Simulation summary

r2SCAN predicts that an O atom (bonded to 4 In; 3.04 Å from the defect) at an O vacancy (charge +2; the missing O was bonded to 3 In; nearest metals In at 1.9 Å, In at 2.1 Å, In at 3.0 Å, In at 3.6 Å and In at 3.7 Å) in a-InZnO (In:Zn = 5:1) (remark: not checked against measurements; a learned potential made the glass; includes a lasting rearrangement of the glass; without the cell's charged background, about 0.2 eV higher per unit of positive charge; with the core hole its sign may differ) has an initial-state O 1s binding energy relative to the average for oxygen in the defect-free film of 0.12 eV and a ΔEB(O 1s, initial state) with respect to the same site in the defect-free cell of -0.08 eV.

r2SCAN predicts that an O atom (bonded to 4 In; 2.68 Å from the defect) at an O vacancy with one H 2.8 Å away (charge -1; as H on metal; the missing O was bonded to 4 In; the metals nearest to the vacant site are In at 1.7 Å, In at 2.0 Å, In at 2.2 Å, In at 2.4 Å and Ga at 3.4 Å) in amorphous mixed oxide of indium, gallium and zinc in the atomic proportions 3:2:1 (remark: not checked against measurements; a learned potential made the glass; it may ionize in a larger cell; metals trap two of the electrons, and in HSE06 such forms are almost never as stable as charge +1; without the cell's charged background, about 0.2 eV higher per unit of positive charge; with the core hole its sign may differ) has an initial-state O 1s binding energy relative to the average for oxygen in the defect-free film of -0.23 eV and a ΔEB(O 1s, initial state) with respect to the same site in the defect-free cell of 0.20 eV.

r2SCAN gives an O atom (bonded to 2 Ga and 2 Zn; 3.11 Å from the defect) at interstitial H (charge -1; as H on metal; nearest metals Zn at 1.6 Å, Ga at 2.2 Å, Ga at 2.6 Å, Ga at 3.0 Å and Zn at 3.1 Å) in amorphous mixed oxide of indium, gallium and zinc in the atomic proportions 1:1:4 (remark: not checked against measurements; a learned potential made the glass; usually not the lowest form at this charge; includes a lasting rearrangement of the glass; without the cell's charged background, about 0.2 eV higher per unit of positive charge; with the core hole its sign may differ) an initial-state O 1s binding energy relative to the average for oxygen in the defect-free film of -0.10 eV and a ΔEB(O 1s, initial state) with respect to the same site in the defect-free cell of -0.03 eV.

r2SCAN gives an O atom (bonded to 2 In and 1 Ga; 2.88 Å from the defect) at an O vacancy holding one H (charge +1; as H on metal; the missing O was bonded to 1 In and 2 Ga; nearest metals Ga at 1.9 Å, In at 2.2 Å, Ga at 2.3 Å, Ga at 3.1 Å and Ga at 3.7 Å) in a-InGaO (In:Ga = 1:2) (remark: not checked against measurements; a learned potential made the glass; without the cell's charged background, about 0.2 eV higher per unit of positive charge; with the core hole its sign may differ) an initial-state O 1s binding energy relative to the average for oxygen in the defect-free film of 0.54 eV and a ΔEB(O 1s, initial state) with respect to the same site in the defect-free cell of 0.23 eV.

r2SCAN predicts that an O atom (bonded to 3 In and 1 Zn; 3.42 Å from the defect) at an O vacancy with one H 4.6 Å away (charge -1; as H on metal; the missing O was bonded to 3 In and 1 Zn; the metals nearest to the vacant site are In at 1.7 Å, In at 2.3 Å, In at 2.5 Å, In at 2.5 Å and Zn at 3.5 Å) in a-InZnO (In:Zn = 1:1) (remark: not checked against measurements; a learned potential made the glass; it may ionize in a larger cell; metals trap two of the electrons, and in HSE06 such forms are almost never as stable as charge +1; without the cell's charged background, about 0.2 eV higher per unit of positive charge; with the core hole its sign may differ) has an initial-state O 1s binding energy relative to the average for oxygen in the defect-free film of 0.29 eV and a ΔEB(O 1s, initial state) with respect to the same site in the defect-free cell of 0.07 eV.

r2SCAN predicts that an O atom (bonded to 2 Ga and 1 Zn; 3.69 Å from the defect) at an O vacancy holding one H (charge +1; as H on metal; the missing O was bonded to 1 Ga and 3 Zn; nearest metals Ga at 1.7 Å, Zn at 2.0 Å, Zn at 2.1 Å, Zn at 2.6 Å and Zn at 3.4 Å) in amorphous In-Ga-Zn oxide (In:Ga:Zn = 1:3:6) (remark: not checked against measurements; a learned potential made the glass; without the cell's charged background, about 0.2 eV higher per unit of positive charge; with the core hole its sign may differ) has an initial-state O 1s binding energy relative to the average for oxygen in the defect-free film of 0.18 eV and a ΔEB(O 1s, initial state) with respect to the same site in the defect-free cell of -0.28 eV.

r2SCAN predicts that an O atom (bonded to 1 In and 2 Ga; 2.74 Å from the defect) at an O vacancy holding two H (charge 0; as two H on metals; the missing O was bonded to 1 In and 2 Ga; nearest metals Ga at 1.8 Å, In at 2.2 Å, Ga at 2.4 Å, Ga at 3.4 Å and Ga at 3.8 Å) in amorphous mixed oxide of indium, gallium and zinc in the atomic proportions 2:3:1 (remark: not checked against measurements; a learned potential made the glass; with the core hole its sign may differ) has an initial-state O 1s binding energy relative to the average for oxygen in the defect-free film of -0.23 eV and a ΔEB(O 1s, initial state) with respect to the same site in the defect-free cell of 0.03 eV.

r2SCAN gives an O atom (bonded to 2 In and 2 Zn; 3.82 Å from the defect) at interstitial H (charge -1; as a hydroxyl; nearest metals In at 2.7 Å, Zn at 2.7 Å, Ga at 2.8 Å, Zn at 2.8 Å and Zn at 3.3 Å) in amorphous mixed oxide of indium, gallium and zinc in the atomic proportions 5:1:6 (remark: not checked against measurements; a learned potential made the glass; it may ionize in a larger cell; metals trap two of the electrons, and in HSE06 such forms are almost never as stable as charge +1; without the cell's charged background, about 0.2 eV higher per unit of positive charge; with the core hole its sign may differ) an initial-state O 1s binding energy relative to the average for oxygen in the defect-free film of -0.02 eV and a ΔEB(O 1s, initial state) with respect to the same site in the defect-free cell of 0.15 eV.

r2SCAN predicts that an O atom (bonded to 1 In and 3 Zn; to 1 In and 4 Zn without the defect; 3.26 Å from the defect) at interstitial H (charge -1; as a hydroxyl; nearest metals Zn at 2.3 Å, Zn at 2.3 Å, Zn at 2.6 Å, In at 2.6 Å and In at 2.6 Å) in a-InZnO (In:Zn = 1:5) (remark: not checked against measurements; a learned potential made the glass; metals trap two of the electrons, and in HSE06 such forms are almost never as stable as charge +1; without the cell's charged background, about 0.2 eV higher per unit of positive charge; with the core hole its sign may differ) has an initial-state O 1s binding energy relative to the average for oxygen in the defect-free film of -0.44 eV and a ΔEB(O 1s, initial state) with respect to the same site in the defect-free cell of -0.45 eV.

r2SCAN predicts that an O atom (bonded to 1 In, 1 Ga and 2 Zn; 2.88 Å from the defect) at interstitial H (charge -1; as a hydroxyl; nearest metals Zn at 2.3 Å, Zn at 2.4 Å, Zn at 2.5 Å, Zn at 2.6 Å and In at 2.8 Å) in amorphous mixed oxide of indium, gallium and zinc in the atomic proportions 2:1:3 (remark: not checked against measurements; a learned potential made the glass; metals trap two of the electrons, and in HSE06 such forms are almost never as stable as charge +1; includes a lasting rearrangement of the glass; without the cell's charged background, about 0.2 eV higher per unit of positive charge; with the core hole its sign may differ) has an initial-state O 1s binding energy relative to the average for oxygen in the defect-free film of 0.49 eV and a ΔEB(O 1s, initial state) with respect to the same site in the defect-free cell of 0.28 eV.

r2SCAN gives an O atom (neighbours Zn at 2.12 Å (which has 4 O), In at 2.12 Å (4 O), In at 2.14 Å (4 O), In at 2.18 Å (6 O); 1.92 Å from the defect) at an O vacancy holding one H (charge +1; as H on metal; the missing O was bonded to 3 In and 1 Zn; nearest metals In at 2.1 Å, In at 2.2 Å, Zn at 2.2 Å, In at 2.4 Å and Ga at 2.9 Å) in amorphous mixed oxide of indium, gallium and zinc in the atomic proportions 3:1:1 (remark: not checked against measurements; a learned potential made the glass; without the cell's charged background, about 0.2 eV higher per unit of positive charge; with the core hole its sign may differ) an initial-state O 1s binding energy relative to the average for oxygen in the defect-free film of 0.16 eV and a ΔEB(O 1s, initial state) with respect to the same site in the defect-free cell of 0.73 eV.

r2SCAN gives an O atom (bonded to 2 Ga and 1 Zn; to 3 Ga and 1 Zn without the defect; 2.82 Å from the defect) at an O vacancy (charge 0; the missing O was bonded to 1 In and 2 Ga; nearest metals Ga at 1.5 Å, Ga at 1.6 Å, In at 2.3 Å, Zn at 2.9 Å and Zn at 2.9 Å) in amorphous In-Ga-Zn oxide (In:Ga:Zn = 1:2:1) (remark: not checked against measurements; a learned potential made the glass; with the core hole its sign may differ) an initial-state O 1s binding energy relative to the average for oxygen in the defect-free film of 0.00 eV and a ΔEB(O 1s, initial state) with respect to the same site in the defect-free cell of -0.25 eV.

r2SCAN predicts that an O atom (bonded to 1 In and 4 Zn; to 1 In and 3 Zn without the defect; 3.79 Å from the defect) at an O vacancy holding one H (charge +1; as H on metal; the missing O was bonded to 3 In and 2 Zn; nearest metals Zn at 1.9 Å, In at 2.1 Å, In at 2.5 Å, In at 2.7 Å and Zn at 2.7 Å) in a-InZnO (In:Zn = 1:2) (remark: not checked against measurements; a learned potential made the glass; without the cell's charged background, about 0.2 eV higher per unit of positive charge; with the core hole its sign may differ) has an initial-state O 1s binding energy relative to the average for oxygen in the defect-free film of -0.38 eV and a ΔEB(O 1s, initial state) with respect to the same site in the defect-free cell of -0.45 eV.

r2SCAN predicts that an O atom (bonded to 3 Ga; 3.62 Å from the defect) at interstitial H (charge -1; as a hydroxyl; nearest metals Ga at 2.4 Å, Ga at 2.5 Å, Ga at 2.7 Å, Ga at 3.3 Å and Ga at 3.3 Å) in non-crystalline Ga2O3 (remark: not checked against measurements; a learned potential made the glass; metals trap two of the electrons; includes a lasting rearrangement of the glass; without the cell's charged background, about 0.2 eV higher per unit of positive charge; with the core hole its sign may differ) has an initial-state O 1s binding energy relative to the average for oxygen in the defect-free film of -0.24 eV and a ΔEB(O 1s, initial state) with respect to the same site in the defect-free cell of -0.68 eV.

r2SCAN predicts that an O atom (bonded to 1 Ga and 2 Zn; to 1 Ga and 3 Zn without the defect; 3.77 Å from the defect) at interstitial H (charge -1; as a hydroxyl; nearest metals Zn at 2.4 Å, Zn at 2.6 Å, Zn at 2.7 Å, Zn at 2.7 Å and Zn at 2.7 Å) in a-GaZnO (Ga:Zn = 1:5) (remark: not checked against measurements; a learned potential made the glass; metals trap two of the electrons, and in HSE06 such forms are almost never as stable as charge +1; includes a lasting rearrangement of the glass; without the cell's charged background, about 0.2 eV higher per unit of positive charge; with the core hole its sign may differ) has an initial-state O 1s binding energy relative to the average for oxygen in the defect-free film of 0.08 eV and a ΔEB(O 1s, initial state) with respect to the same site in the defect-free cell of -0.33 eV.

r2SCAN predicts that an O atom (bonded to 3 Ga; 2.81 Å from the defect) at an O vacancy with one H 2.6 Å away (charge -1; as H on metal; the missing O was bonded to 1 In and 2 Ga; the metals nearest to the vacant site are Ga at 1.4 Å, In at 1.9 Å, Ga at 2.1 Å, Zn at 3.1 Å and Ga at 3.4 Å) in amorphous In-Ga-Zn oxide (In:Ga:Zn = 1:4:1) (remark: not checked against measurements; a learned potential made the glass; metals trap two of the electrons, and in HSE06 such forms are almost never as stable as charge +1; without the cell's charged background, about 0.2 eV higher per unit of positive charge; with the core hole its sign may differ) has an initial-state O 1s binding energy relative to the average for oxygen in the defect-free film of -0.65 eV and a ΔEB(O 1s, initial state) with respect to the same site in the defect-free cell of 0.10 eV.

r2SCAN gives an O atom (bonded to 1 In, 1 Ga and 1 Zn; 2.65 Å from the defect) at an O vacancy with one H 2.3 Å away (charge -1; as H on metal; the missing O was bonded to 2 In and 1 Zn; the metals nearest to the vacant site are In at 1.6 Å, In at 1.8 Å, Zn at 2.3 Å, Zn at 2.8 Å and Zn at 3.3 Å) in amorphous mixed oxide of indium, gallium and zinc in the atomic proportions 2:1:2 (remark: not checked against measurements; a learned potential made the glass; metals trap two of the electrons, and in HSE06 such forms are almost never as stable as charge +1; without the cell's charged background, about 0.2 eV higher per unit of positive charge; with the core hole its sign may differ) an initial-state O 1s binding energy relative to the average for oxygen in the defect-free film of -0.66 eV and a ΔEB(O 1s, initial state) with respect to the same site in the defect-free cell of -0.23 eV.

r2SCAN predicts that an O atom (bonded to 2 Ga and 1 Zn; 3.16 Å from the defect) at interstitial H (charge -1; as H on metal; nearest metals Ga at 1.6 Å, Ga at 2.5 Å, Ga at 2.9 Å, Ga at 3.0 Å and Ga at 3.2 Å) in a-GaZnO (Ga:Zn = 2:1) (remark: not checked against measurements; a learned potential made the glass; usually not the lowest form at this charge; without the cell's charged background, about 0.2 eV higher per unit of positive charge; with the core hole its sign may differ) has an initial-state O 1s binding energy relative to the average for oxygen in the defect-free film of 0.16 eV and a ΔEB(O 1s, initial state) with respect to the same site in the defect-free cell of -0.05 eV.

r2SCAN predicts that an O atom (bonded to 2 Ga and 1 Zn; 2.46 Å from the defect) at an O vacancy with one H 3.9 Å away (charge -1; as H on metal; the missing O was bonded to 1 Ga and 3 Zn; the metals nearest to the vacant site are Zn at 1.5 Å, Zn at 1.6 Å, Zn at 1.8 Å, Zn at 2.0 Å and Zn at 3.3 Å) in a-GaZnO (Ga:Zn = 1:2) (remark: not checked against measurements; a learned potential made the glass; metals trap two of the electrons, and in HSE06 such forms are almost never as stable as charge +1; without the cell's charged background, about 0.2 eV higher per unit of positive charge; with the core hole its sign may differ) has an initial-state O 1s binding energy relative to the average for oxygen in the defect-free film of 0.00 eV and a ΔEB(O 1s, initial state) with respect to the same site in the defect-free cell of -0.09 eV.

r2SCAN gives an O atom (bonded to 4 In; 3.17 Å from the defect) at an O vacancy (charge 0; the missing O was bonded to 3 In; nearest metals In at 1.6 Å, In at 2.0 Å, In at 2.1 Å, Zn at 3.6 Å and Zn at 3.6 Å) in a-InZnO (In:Zn = 2:1) (remark: not checked against measurements; a learned potential made the glass; with the core hole its sign may differ) an initial-state O 1s binding energy relative to the average for oxygen in the defect-free film of 0.14 eV and a ΔEB(O 1s, initial state) with respect to the same site in the defect-free cell of -0.11 eV.

r2SCAN gives an O atom (neighbours Ga at 1.80 Å (which has 4 O), Ga at 1.84 Å (4 O), Zn at 1.96 Å (4 O)) in a-GaZnO (Ga:Zn = 1:1) (no defects, quench #5) (remark: not checked against measurements; a learned potential made the glass) an initial-state O 1s binding energy relative to the average for oxygen in the defect-free film of -0.23 eV.

r2SCAN predicts that an O atom (bonded to 2 In and 2 Ga; 2.89 Å from the defect) at an O vacancy with one H 2.1 Å away (charge -1; as H on metal; the missing O was bonded to 3 Ga; the metals nearest to the vacant site are Ga at 1.7 Å, In at 1.7 Å, Ga at 2.7 Å, Ga at 3.3 Å and Ga at 3.4 Å) in a-InGaO (In:Ga = 1:1) (remark: not checked against measurements; a learned potential made the glass; metals trap two of the electrons, and in HSE06 such forms are almost never as stable as charge +1; includes a lasting rearrangement of the glass; without the cell's charged background, about 0.2 eV higher per unit of positive charge; with the core hole its sign may differ) has an initial-state O 1s binding energy relative to the average for oxygen in the defect-free film of 0.15 eV and a ΔEB(O 1s, initial state) with respect to the same site in the defect-free cell of -0.04 eV.

r2SCAN gives an O atom (bonded to 2 In, 1 Ga and 1 Zn; 3.93 Å from the defect) at interstitial H (charge +1; as a hydroxyl; nearest metals In at 2.5 Å, Zn at 2.5 Å, In at 2.6 Å, In at 2.8 Å and In at 3.0 Å) in amorphous In-Ga-Zn oxide (In:Ga:Zn = 4:1:1) (remark: not checked against measurements; a learned potential made the glass; without the cell's charged background, about 0.2 eV higher per unit of positive charge; with the core hole its sign may differ) an initial-state O 1s binding energy relative to the average for oxygen in the defect-free film of 0.16 eV and a ΔEB(O 1s, initial state) with respect to the same site in the defect-free cell of 0.16 eV.

r2SCAN gives an O atom (bonded to 4 In; 3.24 Å from the defect) at interstitial H (charge +1; as a hydroxyl; nearest metals In at 2.7 Å, In at 2.7 Å, In at 2.7 Å, In at 3.2 Å and In at 3.8 Å) in non-crystalline In2O3 (remark: not checked against measurements; a learned potential made the glass; the structure isn't a minimum in HSE06; without the cell's charged background, about 0.2 eV higher per unit of positive charge; with the core hole its sign may differ) an initial-state O 1s binding energy relative to the average for oxygen in the defect-free film of 0.18 eV and a ΔEB(O 1s, initial state) with respect to the same site in the defect-free cell of 0.08 eV.